Calculations on Na on Al's site in alpha-Al2O3 (space group R-3c) with r2SCAN meta-GGA yield a net atomic charge of Na from Bader analysis, defect charge state -2 of 0.84 e. Calculations on interstitial Na (Na_i) in diamond-cubic germanium (space group Fd-3m) with r2SCAN meta-GGA yield a net atomic charge of Na from Bader analysis, defect charge state +1 of 0.79 e. With r2SCAN meta-GGA, we obtain for interstitial Na (Na_i) in o-hafnium oxide (space group Pca2_1) (remark: this charge state isn't settled) a net atomic charge of Na from Bader analysis, defect charge state -1 of 0.81 e. Calculations on a Na-for-Al substitution (Na_Al) in B3 aluminum antimonide with r2SCAN+rVV10 (remark: this charge state isn't settled) yield a net atomic charge of Na from Bader analysis, defect charge state 0 of 0.81 e.